DFT results

LaSbSiO6 [#149], temperature: 300 / r²SCAN / lattice thermal conductivity along the most conductive direction at 300 K (BTE, r2SCAN) 9.66 W/(m K) / isotropic average of the lattice thermal conductivity tensor at 300 K without isotopic disorder (phonon Boltzmann equation, r2SCAN meta-GGA) 9.00 W/(m K) / r2SCAN BTE 4ph share of heat-carrying phonon scattering at T = 300 K 3.8 % / phonon mean-free-path at a normalised accumulated thermal conductivity of 0.5 at 300 K (Peierls–Boltzmann equation, r²SCAN) 30.4 nm / r2SCAN phonon thermal conductivity in the a direction at 300 K from Boltzmann transport theory 9.66 W/(m K) / lattice thermal cond. κ_latt ∥ b (T = 300 K, r2SCAN, Boltzmann eq.) 9.66 W/(m K)
Ir2FeSn [#123] / r²SCAN / mean atomic volume 15.2 Å³ per atom
Bi2Hg4TaF12 [#1] / r²SCAN / net magnetic moment μ 0.00 μ_B/atom
MgHgSn2P4 [#82] / DD-r²SCANH with spin-orbit coupling / calculated band gap 1.40 eV
MgHfTiZnAl4 [#25] / r²SCAN / modulus of elasticity in shear 79 GPa
Mo4TcSiB2 [#38] / anisotropic Eliashberg theory in r²SCAN / anisotropic Eliashberg T_c (r2SCAN, with any spin-orbit correction) 8.4 K
Cd2(CN2)S [#115], wavelength: 248, thickness: 2000, diameter: 50, bias: 3, gap: HSE06, bands: semilocal / HSE06, with r²SCAN's spin-orbit correction / calculated photodiode E_g 2.65 eV
Co3Be4B2 [#189] / r²SCAN / crystallographic density D_x 5.44 g/cm3 / decomposition energy (negative if stable) 110 meV/atom / E_coh 4.80 eV atom⁻¹ / electronic DOS g(E_F) 0.28 per eV per atom